gaseous YO(OH) (name: hydroxooxoyttrium) was studied in ωB97M-V//ωB97X-D3(BJ), where its Y-centred 5s character of the orbital holding the additional electron in the structurally relaxed anion equals 60 %, its Y-centred 4d character of the orbital holding the additional electron in the structurally relaxed anion equals 6 %, its fraction of the relaxed anion's excess-electron orbital outside the occupied free-atom shells equals 31 % and its r_rms (added-electron orbital, anion at its optimized geometry) equals 2.8 Å.
gaseous YOBr (name: bromooxoyttrium) was studied in ωB97M-V//ωB97X-D3(BJ), where its Y-centred 5s character of the orbital holding the additional electron in the structurally relaxed anion equals 63 %, its Y-centred 4d character of the orbital holding the additional electron in the structurally relaxed anion equals 8 %, its fraction of the relaxed anion's excess-electron orbital outside the occupied free-atom shells equals 25 % and its r_rms (added-electron orbital, anion at its optimized geometry) equals 2.6 Å.